Ca2Cd3Se4Te (space group Cm); optB88-vdW; calculated electronic band gap: 0.55 eV
CuAgCdGeS2Te2 (space group C2, no. 5); mBJ; calculated electronic band gap: 0.53 eV
MgBeCu2F8 (space group P-1); r²SCAN+SOC; calculated electronic band gap: 1.29 eV
Hf-Cr-Pt compound HfCrPt4 (space group Pmmm, no. 47), on the lattice of HfMoPt4; HSE06; calculated electronic band gap: 0.00 eV
W2CrSe4Te2 (space group P3m1, no. 156), -3.6% uniaxial strain along [0001], other dimensions held; mTASK (remark: not the ground state; doubtful); calculated electronic band gap: 0.77 eV
BaAgBiS3 (space group P21/m); HSE06; calculated electronic band gap: 1.86 eV
MgZnSiS4 (space group Imma, no. 74); DD-PBE0; calculated electronic band gap: 1.80 eV
Ti3WCo2 (space group P4/mmm); HISS; calculated electronic band gap: 0.00 eV
Na2K3Br5 (space group C2/m); GW (G0W0@r²SCAN); calculated electronic band gap: 6.93 eV
YSc4InN6 (space group P3m1); LDA; calculated electronic band gap: 0.29 eV
cadmium mercury zinc sulfide (CdHgZn2S4) (space group P-42m, no. 111), +3.6% shear strain between [110] and [001]; r²SCAN; calculated electronic band gap: 1.34 eV
Ti2HgI3Br (space group Cm); revTPSS; calculated electronic band gap: 0.15 eV
Li-Ni-Zn compound Li4NiZn3 (space group P4/mmm, no. 123), on the lattice of Mg4NiZn3; HSE06; calculated electronic band gap: 0.00 eV
Li2BeGeSe4 (space group I-4), on the lattice of Li2BeSiSe4; HSE06; calculated electronic band gap: 2.81 eV
hafnium nitride (Hf3N2) (space group R3m, no. 160); r²SCAN; calculated electronic band gap: 0.00 eV
Mg5SeTe4 (space group I-4m2, no. 119); SCAN; calculated electronic band gap: 2.80 eV
tin cadmium selenide (Sn5CdSe6) (space group C2/m, no. 12); optB88-vdW (remark: doubtful: the gap is so narrow that the bands may be crossed or inverted); calculated electronic band gap: 0.14 eV
gallium aluminum antimonide (Ga2AlSb3) (space group I-4m2, no. 119), +3.6% uniaxial strain along [100], other dimensions held; SCAN0; calculated electronic band gap: 1.20 eV
cadmium mercury zinc sulfide (Cd2Hg2ZnS5) (space group I-4m2, no. 119), -1% biaxial strain in the (001) plane; PBEsol; calculated electronic band gap: 0.43 eV
tungsten niobium carbide (WNb3C3) (space group R3m, no. 160); HSE12s; calculated electronic band gap: 0.00 eV
Cu3Si2 (space group R-3m), +2.25% shear strain between [0001] and [1-100]; HSE06; calculated electronic band gap: 0.00 eV
Nb-Ru-In-Ga compound Nb3Ru6In2Ga (space group Immm, no. 71); optPBE-vdW; calculated electronic band gap: 0.00 eV
NbCo2 (space group Fd-3m); HSE12s; calculated electronic band gap: 0.00 eV; vs experiment: band gap 0 eV (MgCu2 type, a metal, no gap)
Zn2STe (space group I-42d, no. 122); GLLB-SC; calculated electronic band gap: 2.43 eV; vs experiment: ZnS0.5Te0.5 (alloy): band gap 2.36 eV
MgZnTe2 (space group I-42d), +0.5% biaxial strain in the (110) plane; PBEsol; calculated electronic band gap: 1.73 eV
indium aluminum nitride (InAl2N3) (space group P-3m1, no. 164), at 1.5 GPa; ωB97X; calculated electronic band gap: 8.73 eV
Nb-Au compound Nb2Au (space group I4/mcm, no. 140); HSE06; calculated electronic band gap: 0.00 eV
KMnF2Cl2 (space group P4/mmm, no. 123); HSE03; calculated electronic band gap: 0.00 eV
Mg-La-Al compound MgLaAl2 (space group P4/mmm, no. 123); PBEsol; calculated electronic band gap: 0.00 eV
Ca-Pd-Pb compound CaPd2Pb (space group Immm, no. 71); HISS; calculated electronic band gap: 0.00 eV
I2Br (space group C2, no. 5); vdW-DF-C09; calculated electronic band gap: 0.77 eV
ZrMoC (space group P31m); MS1; calculated electronic band gap: 0.00 eV